DFT results

Within the Bethe-Salpeter equation (on r2SCAN's bands), sodium stannite in P2$_{1}$/c is found to have a BSE-calculated electron–hole binding energy of the lowest-lying spin-singlet exciton of 0.593 eV, an E(first bright exciton) − E(S$_{1}$) of 0.000 meV, an E(first non-dark singlet) − E(S$_{1}$) of 0.000 meV, a total oscillator strength per unit volume of the lowest-energy bright exciton of 3.23 per nm³, an oscillator strength of the first bright exciton along its strongest polarization direction of 9.7 per nm³ and a singlet–triplet energy gap ΔE$_{ST}$ of 345.0 meV.
ThCr2Si2-type BaCu$_{2}$S$_{2}$ was studied in r2SCAN+rVV10, where its ρ$_{calc}$ equals 5.81 g/cc, its energy relative to the most stable decomposition products equals 8 meV/atom and its cohesive energy (E$_{coh}$) equals 4.46 eV/atom.
lutetium oxybromide in P4/nmm was studied in optB86b-vdW, where its ΔE$_{f}$ equals -3.0 eV/atom.
Zn2SbI in Pna21 was studied in HSE06, where its theoretical band gap E$_{g}$ equals 2.0 eV.
CuBO$_{2}$ delafossite was studied in r2SCAN+rVV10, where its volume equals 7 Å^3/atom.
Cs$_{2}$ZrTeI$_{4}$ in P4mm was studied in r²SCAN, where its volume equals 49 Å^3/atom.
Within r²SCAN, titanium trialuminide in I4/mmm is found to have a minimum over directions of the r2SCAN phonon-limited resistivity ρ at 300 K of 10.99 μΩ-cm and an electronic thermal conductivity at 300 K of 53 W m⁻¹ K⁻¹.
Within r2SCAN+rVV10, NaGeTaS5 in P-1 is found to have a net magnetization of 0.0 Bohr magnetons per atom.
YTeCl in Pmmn was studied in r2SCAN+D4, where its ρ$_{calc}$ equals 4.18 g/cc.
Within r²SCAN, ThRu$_{3}$B$_{2}$ in P6/mmm is found to have a net magnetization of 0.0 Bohr magnetons per atom.
2H-NbS2 in P63/mmc was studied in r²SCAN, where its bandwidth of hyperbolic dispersion equals 0.13 eV, its chroma C* equals 15, its L* colour parameter equals 59, its a* (redness/greenness) equals 2, its b* value equals -15 and its minimum principal-axis plasma energy ħω_p,min equals 1.60 eV.
Within r²SCAN, β-PdBi$_{2}$ is found to have a planar-surface α$_{s}$ of 36 %, a Q$_{LSP}$ (−ε′/ε″) at 250 nm of 0.32, a reflectance (250 nm) of 49 %, a luminous transmittance in daylight (10 nm film) of 16 % and a reflectance difference between polarizations at 250 nm of 2 points.